[DFT (LDA)] rhombohedral NaLi2Ag3C6 in R32, No. 155: calculated band gap = 1.19 eV